Calculated properties

r²SCAN+rVV10 with HSE06 band edges predicts that monolayer ZrSe3 on ZrN(100) (remark: the sheet didn't stay whole; this method failed a lab check: a barrier's change between two contacts, against spectra) has an n-type barrier height of 0.211 eV and a p-type barrier height of 1.013 eV.

r²SCAN with HSE06 band edges gives H-terminated diamond (111) covered by RhSi (remark: this method failed its lab check) an n-type barrier height of 4.71 eV and a p-type barrier height of 0.59 eV.

r²SCAN+rVV10 with HSE06 band edges predicts that P63/mmc Re(10-10) on P42/mnm MgF2(101) (remark: this method failed a lab check: a barrier's change between two metals on one substrate) has an n-type barrier height of 2.90 eV and a p-type barrier height of 6.73 eV.

r²SCAN+rVV10 with HSE06 band edges gives the Zn (0001)/1L GaS junction (remark: this method failed a lab check: a barrier's change between two contacts, against spectra) an n-type barrier height of 0.653 eV and a p-type barrier height of 2.621 eV.

r²SCAN with HSE06 band edges gives Si (110) covered by CoSi2, with segregated La (remark: this method failed its lab check) an n-type barrier height of 0.36 eV and a p-type barrier height of 0.75 eV.

r²SCAN+rVV10 with HSE06 band edges gives the In (101)–Sn-terminated CaSnO3 (010) interface an n-type barrier height of 1.07 eV.

r²SCAN+rVV10 with HSE06 band edges gives the CuZn (110)–La2SiO5 (−101) interface an n-type barrier height of 2.66 eV.

r²SCAN with HSE06 band edges gives NbH2 on AlGaN2(000-1) (remark: this method failed its lab check) an n-type barrier height of 2.38 eV and a p-type barrier height of 1.80 eV.

r²SCAN with HSE06 band edges predicts that ZnO (10-10) covered by ErS (remark: this method failed its lab check; 4f levels left out) has an n-type barrier height of -0.18 eV and a p-type barrier height of 2.68 eV.

r²SCAN+rVV10 with HSE06 band edges predicts that P63/mmc Ti(10-10) on C2/m Ga2O3(100) (remark: this method failed a lab check: a barrier's change between two metals on one substrate) has an n-type barrier height of 0.16 eV and a p-type barrier height of 4.00 eV.

r²SCAN+rVV10 with HSE06 band edges gives the La (001)–Sn-terminated SrSnO3 (010) interface (remark: the interface didn't stay intact) an n-type barrier height of -0.38 eV.

r²SCAN with HSE06 band edges gives Al on c-BN(110) (remark: this method failed its lab check) an n-type barrier height of 2.93 eV and a p-type barrier height of 2.85 eV.